Computed values

| Crystal | Space group | Theory | Remark | 600 K thermoelectric power (TEP) without doping [μV K⁻¹] | 900 K thermoelectric power (TEP) without doping [μV K⁻¹] |
|---|---|---|---|---|---|
| InCl (indium monochloride) | No. 63 | r²SCAN + spin-orbit coupling | - | -24 | -44 |
| AgAuF4 (silver tetrafluoroaurate) | No. 140 | r²SCAN + spin-orbit coupling | The undoped crystal's own electrons and holes change the coefficient by 10 μV/K or more up to 10¹⁹ per cm³ at 900 K, and the second set's often at heavier doping and lower temperature too. Those values hang on the gap, and on giving electrons and holes the same relaxation time. r2SCAN usually makes a gap too narrow. HSE06 gives these bands a gap of 2.66 eV; The holes are so heavy that they may hop rather than move in bands, which the calculation assumes | -643 | -456 |